- Ge2PBr, neutral Br vacancy in a sheet, under +2% of biaxial strain in its plane, 32-atom cell: PW91 (remark: doubtful) work function 5.06 eV
- Cu2TlS2 (I4/mmm), (101) surface, 7.1 Å film: DFT (PBEsol) work function 5.30 eV
- IrMoO5 (Amm2), (010) surface, 9.8 Å film: revPBE work function 5.05 eV
- Bi3Se4 (R-3m), sheet, 2 layers: PBE+D3(BJ) work function 4.57 eV
- iron (Fe) (Fm-3m), (111) surface plane, 15.7 Å thick layer: r2SCAN meta-GGA (remark: doubtful) work function 5.22 eV; vs expt.: Fe (bcc, Im-3m): work function 4.81 eV (single crystal, (111) face, photoemission)
- NiSiAs(110) slab (F-43m), 5.9 Å thick layer: DFT-LDA work function 5.09 eV
- ZrMoN2 (P-6m2), (11-20) surface, 3.7 Å film: DFT (PBE) work function 3.14 eV
- MgTiCu2(110) slab (P4/mmm), 6.6 Å thick layer: DFT (PBE) work function 4.00 eV